First-principles data

monoclinic InBr3 (indium(III) bromide) [C2/m, No. 12], nanosheet, 2 layers thick | r2SCAN+D3(BJ) (remark: doubtful) | hole conductivity effective mass (directional harmonic mean) 2.388 m₀
Al6N3As2P [P31m] | GGA-PBEsol | average volume per atom 16 Å^3/atom
MnP-type CrP [Pnma], (100) surface, 7.9 Å film | GGA-PBEsol (remark: doubtful) | specific surface energy 2.9 J/m2
antiperovskite Ca3SnO [Pm-3m, No. 221], neutral V_Sn, 35-atom host supercell | PBE+D3(BJ) | calculated largest energy gap near the Fermi level 0.401 eV | calculated HOMO-LUMO gap 0.000 eV
antiperovskite Ca3PbO, P_O, sublattice concentration 1/7 | r²SCAN | ΔE_sub 5.1 eV
orthorhombic SrPbZrTiO6 [Pmm2, No. 25] | RPBE (remark: doubtful: it includes the strain energy of another functional's geometry) | heat of formation -2.6 eV/atom
Lu2ScTaO7 [Ama2] | GGA-PBE (remark: doubtful: it includes the strain energy of another functional's geometry) | heat of formation -3.3 eV/atom
monoclinic PtCu5 [C2/m, No. 12] | MACE-MPA-0 (machine-learned potential) | heat of formation -0.1 eV/atom